Task: estimate the DFT-LDA result for Pd3Si2 [R-3m, rhombohedral] ((0001) in-plane biaxial strain of +1.2%).
Answer: density of states within about 0.2 eV of the Fermi level 0.495 states/eV per atom

Q: What does r2SCAN meta-GGA give for Ti4Cu [I4/mmm, tetragonal]?
A: The density of states within about 0.2 eV of the Fermi level is 1.095 states/eV per atom, the Drude plasma energy (mean over directions) is 2.950 eV, the Drude plasma energy (in the basal plane) is 3.035 eV, the Drude plasma energy (along c) is 2.773 eV, the resistivity times mean free path, ρλ (mean over directions) is 13.29 10⁻¹⁶ Ω m² and the resistivity times mean free path, ρλ (in the basal plane) is 12.84 10⁻¹⁶ Ω m².

Q: What does HSE06 hybrid DFT give for AuZnIn2 [P63/mmc]?
A: The density of states within about 0.2 eV of the Fermi level is 0.309 states/eV per atom.

Task: estimate the r2SCAN meta-GGA result for LiNi4Sb [F-43m].
Answer: density of states within about 0.2 eV of the Fermi level 0.843 states/eV per atom

Q: What does DFT (PBEsol) give for ordered Mo0.4W0.6N [P-6m2, hexagonal]?
A: The density of states within about 0.2 eV of the Fermi level is 0.562 states/eV per atom.

Q: What does AM05 give for CaLa3 [P-6m2]?
A: The density of states within about 0.2 eV of the Fermi level is 1.675 states/eV per atom.

Q: What does r2SCAN meta-GGA give for Pt2Mo-type VNi2 ((010) in-plane biaxial strain of +0.8%)?
A: The density of states within about 0.2 eV of the Fermi level is 0.832 states/eV per atom, the mean Fermi velocity is 3.514 10⁵ m/s, the energy relative to the unstrained cell is 0.851 meV/atom and the mean in-plane stress, positive in tension is 1.503 GPa.

Q: What does SCAN+rVV10 give for TiP-type molybdenum monocarbide (under 4 GPa)?
A: The density of states within about 0.2 eV of the Fermi level is 0.320 states/eV per atom.

Q: What does DFT-LDA give for ZrPtPdZn [I-4m2]?
A: The density of states within about 0.2 eV of the Fermi level is 0.467 states/eV per atom and the mean Fermi velocity is 2.489 10⁵ m/s.

Task: estimate the HSE06 hybrid DFT result for hcp titanium (+1.5% (10-10) biaxial strain, out-of-plane dimension fixed).
Answer: density of states within about 0.2 eV of the Fermi level 0.569 states/eV per atom and mean Fermi velocity 4.176 10⁵ m/s

Q: What does TPSS give for Pt5Au [P4/mmm]?
A: The density of states within about 0.2 eV of the Fermi level is 1.500 states/eV per atom.

Task: estimate the DFT (PBEsol) result for CuPtO3 [R-3, rhombohedral].
Answer: density of states within about 0.2 eV of the Fermi level 0.778 states/eV per atom